Simulation summary

compound	case	method	remark	intrinsic-atomic-orbital (IAO) charge of Si (ground state) [e]
Si(001)–SiO$_2$ interface model 3	Si atom (bonded to 3 Si at 2.35 to 2.50 Å; 2.1 Å from the defect's centre; 3.7 Å into the Si from the interface) at a Si vacancy (charge 0; 4.8 Å into the Si from the interface) in a stack	HSE06	one small model of the interface	0.00
(001) silicon with HfO$_2$ over a nitrogen-containing SiO$_2$ interlayer	Si atom (bonded to 4 O at 1.58 to 1.65 Å; 2.9 Å into the amorphous SiO2 from the SiO2/HfO2 interface nearest the channel's lower face) in a stack	HSE06	one small model of the interface	1.79